Compound; Symmetry; Functional; Result
TaNbB; Cmcm; DFT-r2SCAN; "⟨q_Bader⟩(Ta) 0.10 e; ⟨q_Bader⟩(Nb) 0.97 e; ⟨q_Bader⟩(B) -1.08 e"
Ir2Cu2Zn3; P-1; DFT-r2SCAN; "⟨q_Bader⟩(Ir) -0.75 e; ⟨q_Bader⟩(Cu) 0.09 e; ⟨q_Bader⟩(Zn) 0.44 e"
RbBe2CrF8; R-3; r²SCAN+U; "⟨q_Bader⟩(Rb) 0.93 e; ⟨q_Bader⟩(Be) 1.78 e; ⟨q_Bader⟩(Cr) 2.11 e; ⟨q_Bader⟩(F) -0.83 e"
CaCu2S2; I41/amd; DFT-r2SCAN; "⟨q_Bader⟩(Ca) 1.54 e; ⟨q_Bader⟩(Cu) 0.39 e; ⟨q_Bader⟩(S) -1.15 e"
La4Mg3Zn; P4/mmm; DFT-r2SCAN; "⟨q_Bader⟩(La) 0.76 e; ⟨q_Bader⟩(Mg) -0.57 e; ⟨q_Bader⟩(Zn) -1.32 e"
Ni14SiP; P4/mmm; DFT-r2SCAN; "⟨q_Bader⟩(Ni) 0.00 e; ⟨q_Bader⟩(Si) 0.41 e; ⟨q_Bader⟩(P) -0.37 e"
Rb2KMn3Br9; R-3m; r²SCAN+U+rVV10; "⟨q_Bader⟩(Rb) 0.88 e; ⟨q_Bader⟩(K) 0.90 e; ⟨q_Bader⟩(Mn) 1.34 e; ⟨q_Bader⟩(Br) -0.74 e"
BaCaSi; Pnma; DFT-r2SCAN; "⟨q_Bader⟩(Ba) 1.13 e; ⟨q_Bader⟩(Ca) 1.30 e; ⟨q_Bader⟩(Si) -2.43 e"
CuCoF4; I4/mcm; r²SCAN+U; "⟨q_Bader⟩(Cu) 1.41 e; ⟨q_Bader⟩(Co) 1.59 e; ⟨q_Bader⟩(F) -0.75 e"
Zr6ZnAs2; P-62m; DFT-r2SCAN; "⟨q_Bader⟩(Zr) 0.92 e; ⟨q_Bader⟩(Zn) -1.75 e; ⟨q_Bader⟩(As) -1.89 e"
LaPt2Ga; P63/mmc; DFT-r2SCAN; "⟨q_Bader⟩(La) 1.65 e; ⟨q_Bader⟩(Pt) -1.10 e; ⟨q_Bader⟩(Ga) 0.54 e"
Na3AmV2O8; P21/c; DFT-r2SCAN; "⟨q_Bader⟩(Na) 0.89 e; ⟨q_Bader⟩(Am) 2.18 e; ⟨q_Bader⟩(V) 2.24 e; ⟨q_Bader⟩(O) -1.17 e"
SrMgBiF; P4/nmm; r²SCAN+rVV10; "⟨q_Bader⟩(Sr) 1.60 e; ⟨q_Bader⟩(Mg) 1.52 e; ⟨q_Bader⟩(Bi) -2.23 e; ⟨q_Bader⟩(F) -0.90 e"
DyCuSb2; P4/nmm; DFT-r2SCAN; "⟨q_Bader⟩(Dy) 1.59 e; ⟨q_Bader⟩(Cu) -0.10 e; ⟨q_Bader⟩(Sb) -0.74 e"
LiSn2IBr4; C2/m; r²SCAN+rVV10; "⟨q_Bader⟩(Li) 0.91 e; ⟨q_Bader⟩(Sn) 1.16 e; ⟨q_Bader⟩(I) -0.53 e; ⟨q_Bader⟩(Br) -0.67 e"
SrPdAgGe2; I-4m2; DFT-r2SCAN; "⟨q_Bader⟩(Sr) 1.41 e; ⟨q_Bader⟩(Pd) -0.57 e; ⟨q_Bader⟩(Ag) -0.27 e; ⟨q_Bader⟩(Ge) -0.28 e"